compound & space group & system & theory & distance between N and its nearest neighbor O in the +3 charge state [angstrom] & distance between N and its nearest neighbor O in the +2 charge state [angstrom] & distance between N and its nearest neighbor O in the +1 charge state [angstrom] & distance between N and its nearest neighbor O in the 0 charge state [angstrom] & distance between N and its nearest neighbor O in the -1 charge state [angstrom] \\
\hline
O4SnZn2 & P4122 & N interstitial defect & DFT (r2SCAN) & 1.27 & 1.33 & 1.23 & 1.33 & 1.46 \\